Computed values

With LAK, we obtain for Zr₂PdSi₂ (Immm) (uniaxially strained by +3% along [010]) a density of states within about 0.2 eV of the Fermi level of 0.532 states/eV per atom.
Calculations on UAsS (I4/mmm) with DFT-r2SCAN (remark: doubtful) yield a lowest optical phonon at the zone centre (negative if imaginary) of 66.08 cm⁻¹.
Calculations on Hf₃Zr₃N₂ (R32) (pressure: 3 GPa) with DFT-PBEsol yield a volume of 16.9 Å³ per atom.
With GW (G0W0@PBE), we obtain for Ca₃Ga₂O₆ (I4/mmm) (+2% [100] uniaxial strain, lateral dimensions fixed) a reflectance at 589 nm of 9.585 %, a refractive index at 589 nm of 1.897, an extinction coefficient at 589 nm of 0.000, a refractive index at 193 nm of 2.180 and an extinction coefficient at 193 nm of 0.234.
With r2SCAN+rVV10, we obtain for W₄Te₅S₃ (Cm) a lattice constant a of 28.22 Å, a lattice constant b of 3.392 Å, a lattice constant c of 5.827 Å, a density of 8.854 g/cm³, a mean distance to the nearest neighbour of 2.535 Å and a β of the conventional cell of 98.82 °.
With DFT-HSE06, we obtain for Mg₇ZnO₈ (R3̄m) a calculated band gap of 5.42 eV.
With DD-r2SCANH, we obtain for Bi₂Ge₂O₇ (Fd3̄m) (uniaxially strained by -1.2% along [001]) a calculated smallest direct gap of 4.845 eV.
Calculations on C₄S₆ (P2₁/c) with MGGAC (remark: doubtful) yield an electron effective mass of 1.59 electron masses.
Calculations on orthorhombic URe₂ (biaxially strained by +2% in the (001) plane) with DFT-HSE06 yield a density of states within about 0.4 eV of the Fermi level of 0.925 states/eV per atom.
With SOGGA, we obtain for LaPdAs (P-6m2) a formation energy of -1.24 eV per atom.
With DFT-PBEsol, we obtain for SmAg₂Zn (R3̄m) a mean Fermi velocity of 1.042 10⁵ m/s, a spin polarisation near the Fermi level of 86.85 %, a largest spin moment on one atom of 5.491 μB and an energy relative to the C2/c structure of 31.09 meV/atom.
With DFT-PBEsol, we obtain for Cu2CdGeSeS3 (Cm) (Cm order with 50% unlike pairs) a volume of 20.2 Å³ per atom.
Calculations on β-Al₂TiO₅ with HSE06+BSE yield a binding energy of the lowest direct exciton of 1.096 eV, an energy of the lowest bright exciton of 3.916 eV and a refractive index at 589 nm with excitons of 2.054. In experiments on it, the refractive index is 1.98 (orthorhombic, at 589 nm, least principal value).
Calculations on Fe₂BC₃ (Fmm2) with PBEsol+DMFT yield a largest lasting moment of a d shell in the paramagnet of 1.378 μB, a largest instantaneous moment of a d shell of 2.147 μB and a mass enhancement of the quasiparticles of 2.614.
With r2SCAN+rVV10, we obtain for WCo₂ (C2/m) a density of states within about 0.2 eV of the Fermi level of 1.001 states/eV per atom.
With DFT-r2SCAN, we obtain for ThCu2Sb2 (P-3m1) (+2.25% biaxial strain in the (0001) plane, other dimensions held) a mean distance to the nearest neighbour of 2.750 Å, a shortest distance from Th to its first shell of neighbours of 3.239 Å and a longest distance from Th to its first shell of neighbours of 3.430 Å.